LiNi₂P₂ (space group I4/mmm, #139) was studied in r²SCAN, where its resistivity times mean free path along worst axis equals 12.0 ×10⁻¹⁶ Ω m².
Within r²SCAN, HfCu₄Zn₅ (space group P4/mmm, #123) is found to have a resistivity times mean free path along worst axis of 12.4 ×10⁻¹⁶ Ω m².
Within r²SCAN, Mn3CAs (space group Cmcm) is found to have a resistivity times mean free path along worst axis of 36.7 ×10⁻¹⁶ Ω m².
Within r²SCAN+rVV10, Y₄Bi₂SbSe (space group P2/m, #10) is found to have a resistivity times mean free path along worst axis of 30.1 ×10⁻¹⁶ Ω m².
Within r²SCAN, Sc₆SeS₅ (space group C2/m, #12) is found to have a resistivity times mean free path along worst axis of 21.8 ×10⁻¹⁶ Ω m².
Within r²SCAN, IrPd₇Pt₄ (space group P-3m1, #164) is found to have a resistivity times mean free path along worst axis of 11.6 ×10⁻¹⁶ Ω m² and a spin polarisation of current of -4 %.
Within r²SCAN, Nb2RuTe4 (space group C2/m) is found to have a resistivity times mean free path along worst axis of 39.7 ×10⁻¹⁶ Ω m².
Within r²SCAN+U, Ni(O₂)F (space group C222₁, #20) is found to have a resistivity times mean free path along worst axis of 73.7 ×10⁻¹⁶ Ω m² and a spin polarisation of current of 100 %.
Sc₈Se (space group P-62m, #189) was studied in r²SCAN, where its resistivity times mean free path along worst axis equals 41.9 ×10⁻¹⁶ Ω m².
NbS2 (space group R-3m) was studied in r²SCAN+rVV10, where its resistivity times mean free path along worst axis equals 64.3 ×10⁻¹⁶ Ω m².
Within r²SCAN, Zr2Ta4C3As3 (space group C2/c) is found to have a resistivity times mean free path along worst axis of 29.4 ×10⁻¹⁶ Ω m².
Within r²SCAN, TaWAl₂ (space group Pm, #6) is found to have a resistivity times mean free path along worst axis of 16.4 ×10⁻¹⁶ Ω m².